formula	symmetry	case	theory	result
hexagonal Co6ZrSi4	#187	neutral antisite silicon on the cobalt sublattice (Si_Co) (12-fold site), 33-atom cell	TASK	D(E) averaged from about 0.4 eV below to about 0.4 eV above E_F 0.554 states/eV per atom
tetragonal Ta3S2	#139	tungsten at the tantalum position (W_Ta) (10-fold site), 1 in 15	rVV10	D(E) averaged from about 0.4 eV below to about 0.4 eV above E_F 0.515 states/eV per atom
Ta2PdSe6	C2/m	neutral Ta vacancy, 27-atom cell	DFT-LDA	D(E) averaged from about 0.4 eV below to about 0.4 eV above E_F 0.277 states/eV per atom
rhombohedral Ca2Pd3Zn	#166	neutral calcium monovacancy (V_Ca), 24-atom cell	LAK	D(E) averaged from about 0.4 eV below to about 0.4 eV above E_F 0.325 states/eV per atom
Ca2MgPd3Sb4	P-4m2	-	r2SCAN+SOC	D(E) averaged from about 0.4 eV below to about 0.4 eV above E_F 0.343 states/eV per atom
trigonal Sc3HfAl8	#156	neutral scandium monovacancy (V_Sc) (next to 12 Al, 1 Hf and 3 Sc), 36-atom cell	r2SCAN+SOC	D(E) averaged from about 0.4 eV below to about 0.4 eV above E_F 0.502 states/eV per atom
triclinic Ta2W4PS9Se2	#1	far pair	OFR2	D(E) averaged from about 0.4 eV below to about 0.4 eV above E_F 0.448 states/eV per atom
orthorhombic MoRu4Co3	#35	neutral antisite molybdenum on the cobalt sublattice (Mo_Co) (site 2 of 2), 32-atom cell	GGA-PBEsol	D(E) averaged from about 0.4 eV below to about 0.4 eV above E_F 1.063 states/eV per atom; near-E_F spin polarization 0.10 %; largest atomic spin magnetic moment 0.620 μB